DFT results

DFT-LDA run on ordered Mg₀.₅Cd₀.₅Se [R3m] (remark: without LO-TO splitting) finished: highest zone-center phonon frequency = 286 cm-1
HSEsol run on cubic strontium hafnate finished: calculated band gap = 5.1 eV; vs experiment: band gap = 6.1 eV (cubic perovskite)
DFT (PBE) run on ordered Zr₀.₅Ti₀.₅O₂ [P4̄m2], under an applied pressure of 6 GPa (remark: doubtful) finished: mean electron effective mass = 1.05 m_e
PBE+D3 run on InAgAu₃ [P3m1] finished: volume = 20 Å³/atom
mBJ run on AlInPAs [Pmm2] finished: calculated smallest direct gap = 1.704 eV
PBE+D3(BJ) run on GeC [R-3m], at 3 GPa finished: lattice constant a = 3.216 Å, density = 4.929 g/cm³, mean distance to the nearest neighbour = 1.857 Å, shortest distance from Ge to its first shell of neighbours = 1.857 Å, longest distance from Ge to its first shell of neighbours = 1.857 Å, change in volume = -7.957 %
DFT (PBEsol) run on VO2 [I41/amd] finished: density = 4.324 g/cm³, mean distance to the nearest neighbour = 1.903 Å, lattice constant a = 3.736 Å, lattice constant c = 9.130 Å, shortest distance from V to another atom = 1.903 Å; vs experiment: VO2 (P21/c): density = 4.65 g/cm³
DFT (PBEsol) run on Hf₂Sr₂O₅Te [I422], under an applied pressure of 6 GPa finished: calculated smallest direct gap = 1.697 eV
DFT (PBE) run on ordered Si₀.₅Ge₀.₅ [C2/c] (remark: doubtful: it includes the strain energy of another functional's geometry) finished: formation energy = 0.0 eV/atom
PBE+U run on HfBi₂NiO₆ [R3] finished: mean electron effective mass = 0.68 m_e
DFT (PBEsol) run on Li8HfO6 [R-3], +2% biaxial strain in the (0001) plane finished: mean electron effective mass = 0.62 m_e
DFT (PBE) run on hcp Ni [P63/mmc] (remark: doubtful) finished: mean Fermi velocity = 2.184 10⁵ m/s
GFN1-xTB (tight binding) run on BP (boron phosphide) [P6̄m2] finished: elastic constant C33 = 22.91 GPa, elastic constant C44 = 1.22 GPa, Poisson's ratio (Hill average) = 0.288; vs experiment: BP (F-43m): Poisson's ratio = 0.19
PBE+D3(BJ) run on SnZnO₂ [P4/nmm] finished: density = 6.044 g/cm³, mean distance to the nearest neighbour = 2.074 Å, lattice constant a = 3.879 Å, lattice constant c = 7.890 Å, mean distance from the Zn site to its 4 nearest neighbours = 2.016 Å
DFT (PBEsol) run on sellaite (magnesium fluoride), uniaxial [100] strain of -1.5% finished: lattice constant c = 3.061 Å, density = 3.179 g/cm³, mean distance to the nearest neighbour = 1.979 Å, shortest distance from Mg to its first shell of neighbours = 1.979 Å, longest distance from Mg to its first shell of neighbours = 1.997 Å, mean transverse strain = 0.550 %; vs experiment: unstrained MgF2 (P42/mnm): density = 3.18 g/cm³ (Irtran-1); unstrained MgF2 (tetragonal, P42/mnm): a = 4.623, c = 3.052 Å (298 K)
DFT (PBE) run on Ni₃PtSiGe₃ [Pm] finished: density of states within about 0.2 eV of the Fermi level = 0.298 states/eV per atom
DFT-LDA run on SnTiS₄ [P3̄m1], (0001) biaxial strain, ε = +0.8% finished: lowest optical phonon at the zone centre (negative if imaginary) = 31.77 cm⁻¹
optB88-vdW run on ordered InSe₀.₅S₀.₅ [R3m] finished: formation energy = -0.6 eV/atom
DFT (PBE) run on HfZr₂SiO₈ [Cmmm] finished: mean electron effective mass = 0.79 m_e
HSE06@PBE run on low clinoenstatite magnesium metasilicate, shear strain of +1.12% between the [010] and [001] directions finished: calculated band gap = 6.5 eV; vs experiment: unstrained MgSiO3 (enstatite, Pbca): band gap = 8.8 eV (300 K, normal-incidence specular reflectance)
DFT (PBEsol) run on IrTi₅Hf₂Si₈ [Pm], (010) biaxial strain, ε = +2.4% finished: density of states within about 0.4 eV of the Fermi level = 0.500 states/eV per atom, energy relative to the unstrained cell = 13.42 meV/atom, mean in-plane stress, positive in tension = 5.760 GPa
DFT (PBE) run on scheelite-type strontium molybdate [I4₁/a], uniaxial [001] strain of +1% finished: mean transverse strain = -0.247 %
r2SCAN+rVV10 run on Ag6AlAs [Pmm2] (remark: doubtful: it includes the strain energy of another functional's geometry) finished: formation energy = 0.0 eV/atom
PBE+D3(BJ) run on Ga₂SSe₂ [P3m1], under an applied pressure of 3 GPa finished: lattice constant a = 3.608 Å, lattice constant c = 8.658 Å, density = 5.604 g/cm³, mean distance to the nearest neighbour = 2.470 Å
PET-MAD-S 1.6 (machine-learned potential) run on ordered Cd₀.₅Zn₀.₅Se [R3̄m] finished: formation energy = -0.6 eV/atom
DFT (PBE) run on ZrHfSe₂Te₂, ultrathin sheet, uniaxial Δa/a0 = +2%, with a the shortest lattice vector finished: work function = 5.0 eV
PBE+D3(BJ) run on ordered GaSe₀.₅S₀.₅ [P6₃mc], uniaxial [11̄00] strain of -1% (remark: doubtful) finished: static dielectric constant = 9
DFT (PBEsol) run on NbGa₂SbO₈ [Cm] (remark: without LO-TO splitting) finished: highest zone-center phonon frequency = 907 cm-1
DFT (PBE) run on Fe₆Ta₇ [R3̄m], AFM, alternating (0001) planes finished: volume = 15 Å³/atom
MEAM (force field) run on B2 NiMn [Pm-3m], at 10 GPa (remark: without LO-TO splitting) finished: highest zone-center phonon frequency = 340 cm-1
MACE-MPA-0 (machine-learned potential) run on Zn₃SnO₄ [P3m1] finished: formation energy = -1.4 eV/atom
optB88-vdW run on BaZrS3 [P3m1] (remark: without LO-TO splitting) finished: highest zone-center phonon frequency = 370 cm-1